{"compound": "bulk GaAs (F-43m) in which 1.56% of the gallium sites are occupied by hafnium (impurity density 3.4×10²⁰ cm⁻³)", "system": "periodic array of neutral dopants, at the undoped r2SCAN lattice, no spin-orbit coupling", "method": "r²SCAN", "remark": "not checked against measurements; dopant states pin the Fermi level, so the carrier count is an estimate", "band velocity relative to the undoped band's (corrected for the array's band folding, conduction band, at the level that 0.5 electrons per dopant would reach)": 0.96, "spectral weight kept by the unfolded band (conduction band, at the level that 0.5 electrons per dopant would reach) [%]": 94, "share of the band on Hf (conduction band, at the level that 0.5 electrons per dopant would reach) [%]": 2.7, "share of the band on the replaced atom before doping (conduction band, at the level that 0.5 electrons per dopant would reach) [%]": 0.9}
{"compound": "alpha-Al2O3", "space_group": "R-3c", "system": "C on O's site next to Ga on Al's site, charge -1, spin 1/2, about C1 symmetry, nucleus: Al with 5 O at 1.87 to 2.08 Å and 1 C at 1.97 Å, 1.97 Å from the atom with the most spin", "method": "r2SCAN on HSE06 geometries", "remark": "the isotropic part lacks core polarization", "²⁷Al isotropic hyperfine coupling constant [MHz]": 74.7, "axial part b of the aluminum-27 hyperfine interaction (A∥ = A_iso + 2b) [MHz]": 7.82}
{"compound": "a single Mg adatom on Ge(100)-(2×1), with one H on each dimer atom", "method": "transition-state theory on r2SCAN+rVV10", "remark": "this method missed its lab check on barriers; the prefactor is assumed, and may be tenfold off", "hop frequency per pathway in the second easiest direction at 25 °C [s⁻¹]": 5e+08, "hop frequency per pathway in the second easiest direction at 100 °C [s⁻¹]": 3e+09, "hop frequency per pathway in the second easiest direction at 250 °C [s⁻¹]": 2.4e+10, "hop frequency per pathway in the second easiest direction at 400 °C [s⁻¹]": 7.4e+10}
{"compound": "initially bare ZrN(100), after adsorbing 2.4 O per nm²", "system": "reaction H2O(g) → O(surface) + H2(g), 0.84 nm² cell", "method": "rev-vdW-DF2//r2SCAN+rVV10", "remark": "not checked against measurements; a rebuilt layer, which a real surface needn't reach", "avg. reaction energy, zero to current coverage [eV]": -0.93}
{"compound": "the reaction NiCl2* → NiCl* + Cl* on Ni/Si-terminated NiSi(111) precovered with 2.6 Si per nm²", "system": "1.16 nm² cell", "method": "RPBE//rev-vdW-DF2", "remark": "this method puts whole depositions too far uphill; it may split as it lands", "surface reaction energy ΔE, each adsorbate in its own cell [eV]": -0.79}
{"compound": "bare Cu(100) slab", "system": "N atom (in C2H6N; bonded to 2 C, and to 2 Cu of the surface) of reacted Sn(NMe2)4 (split into C6H18N3Sn (on Cu) and C2H6N (on Cu)), coverage 0.99 per nm²", "method": "r2SCAN on r2SCAN+rVV10 geometries", "remark": "other products may be lower", "ground-state q_Bader(N) [e]": -1.15, "final-state Bader charge of N, including the core-hole charge [e]": -1.15, "number of electrons gained by the adsorbate on core-hole formation from Bader analysis, which overestimates the charge transfer": 0.67}
{"compound": "extra germanium atom in an interstitial position near the boundary between HfO2/SiO2 and the (001) face of Si0.75Ge0.25 strained to match silicon", "system": "2.3 Å into the amorphous SiO2 from interface 4, the lower (001) face of Si0.75Ge0.25 against SiO2, bonded to 3 O at charge +2, bonded to 1 H + 1 O + 1 Si at charge 0, Fermi level at the VBM of Si0.75Ge0.25, against Ge", "method": "HISS", "remark": "one site in one model; the defect moves or rebonds away from this site; not checked against measurements", "formation energy (q = 0) [eV]": 1.68}
{"compound": "the reaction AlCl3* → AlCl2* + Cl* on Al/Ni-terminated NiAl(110) precovered with 3.7 (Cp) per nm²", "system": "1.64 nm² cell", "method": "optB88-vdW//rev-vdW-DF2", "remark": "the same calculation in rev-vdW-DF2 missed its lab check on clean surfaces' barriers; the saddle has no imaginary mode on a rigid slab; it binds differently on the clean surface; the clean surface's cell may differ in width", "transition-state destabilisation relative to the clean surface, both energies referenced to the gas (positive = less stable) [eV]": 1.33}
{"compound": "zinc-blende GaP", "space_group": "F-43m", "system": "Ce on Ga's site", "method": "r2SCAN with HSE06 band edges", "remark": "not checked against measurements", "most positive stable charge state [e]": 1, "q_min (lowest stable charge state) [e]": 0.00}
{"compound": "amorphous HfO2 surface at a coverage of 6.7 F atoms per nm²", "system": "C atom (bonded to 3 H and C; one of 2 alike) of intact adsorbed iPrOH, coverage 0.84 per nm²", "method": "HSE06 ΔSCF on r2SCAN+rVV10 geometries", "remark": "its lab check passed, but had no case like this; one small patch, and a learned potential made the glass; the surface is metastable, as it has a lower form; a bond of the surface opens", "C 1s BE (vs. E_vac of the adsorbate-free surface, one-point calibration to experiment) [eV]": 290.87}
{"compound": "diamond cubic Si", "space_group": "Fd-3m, no. 227", "system": "gold–gallium defect pair (Au(Si)–Ga(Si)), net spin 2 μB at charge 0 and 1 μB at charge -1", "method": "DD-r2SCAN", "remark": "the spin is unsure; such values missed their lab check", "ΔE_rel at q = 0, initial geometry q = -1 [eV]": 0.14, "Huang–Rhys factor for lattice relaxation after the charge-state change -1 → 0, evaluated in charge state 0": 9.3, "effective phonon energy at charge 0, 0/-1 configuration coordinate [meV]": 15, "ΔE_rel at q = -1, initial geometry q = 0 [eV]": 0.14, "Huang–Rhys factor for lattice relaxation after the charge-state change 0 → -1, evaluated in charge state -1": 9.3, "effective phonon energy at charge -1, 0/-1 configuration coordinate [meV]": 15}
{"compound": "oxidative addition (OA) saddle point of the gas-phase reaction Ru(CH2CHCH2)2 + NH3 → RuH(CH2CHCH2)2(NH2)", "system": "singlet path", "method": "ωB97X-D3(BJ)", "r_N–H (breaking bond) [angstrom]": 1.52, "N-H Mayer bond order (breaking bond)": 0.40, "forming Ru–N bond length [angstrom]": 2.02, "BO_Mayer(Ru–N) of the forming bond": 0.62, "forming Ru–H bond length [angstrom]": 1.60, "BO_Mayer(Ru–H) of the forming bond": 0.58}
{"compound": "gaseous Cu(nacnac)(SMe2)", "system": "name: (dimethyl sulfide)(N,N'-dimethyl-2,4-pentanediiminato)copper", "method": "B2GP-PLYP-D3(BJ)//ωB97X-D3(BJ)", "remark": "not checked against measurements; the ion is at best metastable", "VDE (fragmented anion, loosely held together) [eV]": 0.25}
{"compound": "a free-standing (001) film of 6 cation layers cut from antipolar orthorhombic (Pbca) Hf0.5Zr0.5O2", "system": "indexed on a 10.0 × 5.2 × 5.1 Å cell, Hf and Zr in alternate planes, bare, doped with 2 La for Hf and 1 O vacancy per 53 Å² cell, dopants in the outermost cation layer", "method": "r2SCAN+rVV10", "remark": "not checked against measurements", "average effective coordination number of La": 4.85, "mean lanthanum bond length ⟨d⟩ [angstrom]": 2.370, "mean Bader charge qB of lanthanum [e]": 2.12, "La–La nearest-neighbour separation [angstrom]": 4.17, "d_min(La–V_O) [angstrom]": 2.27, "bond-vector change averaged over bonds far from the dopants [angstrom]": 0.03}
{"compound": "amorphous In-Ga-Zn oxide (In:Ga:Zn = 5:1:6)", "system": "O atom (of a hydroxyl; neighbours Zn at 2.05 Å (which has 4 O), In at 2.18 Å (6 O), In at 2.22 Å (5 O); H at 1.020 Å; 1.02 Å from the defect) at interstitial H (charge +1; as a hydroxyl; nearest metals Zn at 2.2 Å, In at 2.5 Å, Zn at 2.5 Å, In at 2.5 Å and In at 2.6 Å), 1 eV broadening, energy scale calibrated to ZnO's measured peak", "method": "r2SCAN with half a core hole", "remark": "such values missed their lab check; a learned potential made the glass", "rising-edge energy at 0.25 Mb in the O K-edge absorption spectrum [eV]": 532.90, "intensity-weighted mean energy of the O K-edge absorption (528–548 eV) [eV]": 540.25, "photon energy of the 1st of 2 absorption maxima at the oxygen K edge [eV]": 534.2, "energy of the 2nd of 2 peaks in the O K-edge XANES [eV]": 540.8}
{"compound": "alpha-Bi2Se3", "system": "substitutional magnesium impurity at the bismuth site, with the pure elements as reservoirs", "method": "r2SCAN+rVV10 with HSE06 band edges", "remark": "not checked against measurements", "formation energy with the Fermi level at midgap [eV]": -1.55, "equilibrium charge state for a mid-gap Fermi level [e]": -1}